r²SCAN gives Hf3Cu4Zn2 (#12) a Drude plasma frequency of 4.64 eV, a Fermi velocity v_F (rms) of 4.38 ×10⁵ m/s, a ρλ of 10.9 ×10⁻¹⁶ Ω m², an ω_p,min of 3.83 eV, a maximum Drude plasma frequency of 5.83 eV and a ρ_0λ along the best axis of 7.53 ×10⁻¹⁶ Ω m². r²SCAN predicts that Hf6C2ON3 (#12) has a Fermi-level density of states g(E_F) in the presence of SOC of 0.20 per eV per atom and an atomization energy per atom with SOC of 7.50 eV/atom.